Simulation summary

DFT-r2SCAN run on barium silver fluoride (BaAgF5) (P-1) finished: formation energy = -2.52 eV/atom
DFT-r2SCAN run on Pb4AtI7 (Cm) (remark: doubtful: it includes the strain energy of another functional's geometry) finished: formation energy = -0.92 eV/atom
DFT-r2SCAN run on Ra2TlTaO6 (Fm-3m) finished: formation energy = -2.61 eV/atom
r2SCAN+SOC run on BaAgSn intermetallic (P4/nmm) finished: formation energy = -0.51 eV/atom
r2SCAN+rVV10 run on Ag2TcI6 (R-3), sheet, 1 layer finished: formation energy = -0.32 eV/atom
PET-OMat-S (machine-learned potential) run on Ca2La2Pd2CuAg (Cm) finished: formation energy = -0.52 eV/atom
BEEF-vdW run on calcium manganese chloride (CaMnCl4) (P2/m) (remark: doubtful: it includes the strain energy of another functional's geometry) finished: formation energy = -1.91 eV/atom
DFT-HSE06 run on MnPd8 intermetallic (I4/mmm) (remark: doubtful: it includes the strain energy of another functional's geometry) finished: formation energy = -0.28 eV/atom
r2SCAN+rVV10 run on vanadium manganese cobalt silicide (V2Mn3CoSi2) (R3m) (remark: doubtful: it includes the strain energy of another functional's geometry) finished: formation energy = -0.49 eV/atom
DFT-PBEsol run on In2GaAlAs4 (Amm2) finished: formation energy = -0.27 eV/atom
N12 run on Sc3Mn2IrSn2Ge (Pm) finished: formation energy = -0.58 eV/atom
WC run on CaZrSiGeO7 (P1) (remark: doubtful: it includes the strain energy of another functional's geometry) finished: formation energy = -2.82 eV/atom
DFT-HSE06 run on SrCa2Au intermetallic (Pnma) (remark: doubtful: it includes the strain energy of another functional's geometry) finished: formation energy = -0.42 eV/atom
MACE-MPA-0 (machine-learned potential) run on ordered Ca2Pb3As3O12Br0.5Cl0.5 (P-3) finished: formation energy = -1.88 eV/atom
DFT-r2SCAN run on scandium indium aluminum nitride (Sc3In2Al2N7) (R-3m) finished: formation energy = -1.27 eV/atom
PET-OMat-S (machine-learned potential) run on barium rhodium silicide (BaRh6Si4) (P-6m2) finished: formation energy = -0.77 eV/atom
PET-OMat-S (machine-learned potential) run on SrPtZn (P63/mmc) finished: formation energy = -0.71 eV/atom
PET-OMAD-S+D3(BJ) (machine-learned potential) run on TeS (C2) (remark: doubtful: it relaxed to a cell whose proportions differ from the given one's by over 8%) finished: formation energy = -0.05 eV/atom
WC run on In2Al2As3Sb (Amm2) (remark: doubtful: it includes the strain energy of another functional's geometry) finished: formation energy = -0.26 eV/atom
r2SCAN+SOC run on Sc3Sb2S (P-3m1) (remark: doubtful: it includes the strain energy of another functional's geometry) finished: formation energy = -1.42 eV/atom
OFR2 run on TaPt5 intermetallic (Cmmm) (remark: doubtful: it includes the strain energy of another functional's geometry) finished: formation energy = -0.54 eV/atom
r2SCAN+rVV10 run on titanium nickel arsenide (Ti2NiAs) (P21/m) finished: formation energy = -0.78 eV/atom
DFT-r2SCAN run on Ca2CuAl3 intermetallic (P63/mmc) finished: formation energy = -0.33 eV/atom
DFT-HSE06 run on CaCuSn intermetallic (P-62m) (remark: doubtful: it includes the strain energy of another functional's geometry) finished: formation energy = -0.39 eV/atom
MS1 run on Zn3S2Te (Imm2) (remark: doubtful: it includes the strain energy of another functional's geometry) finished: formation energy = -0.63 eV/atom
DFT-HSE06 run on MgCd2HgTe4 (R3m) finished: formation energy = -0.63 eV/atom
DFT-r2SCAN run on Ni3Te2Se4 (C2/m) finished: formation energy = -0.26 eV/atom
DFT-HSE06 run on NiCuAl4 intermetallic (P-3m1) (remark: doubtful: it includes the strain energy of another functional's geometry) finished: formation energy = -0.23 eV/atom
vdW-DF3-opt1 run on ordered Ba2Si0.5Ge0.5 (R-3m) (remark: doubtful: it includes the strain energy of another functional's geometry) finished: formation energy = -0.41 eV/atom
mBEEF run on Ga4Al3N7 (R3m) (remark: doubtful: it includes the strain energy of another functional's geometry) finished: formation energy = -1.03 eV/atom
DFT-r2SCAN run on calcium cadmium oxide (Ca2CdO3) (Immm) finished: formation energy = -2.58 eV/atom
DFT-HSE06 run on Pt8PdAl2 intermetallic (C2/m) (remark: doubtful: it includes the strain energy of another functional's geometry) finished: formation energy = -0.59 eV/atom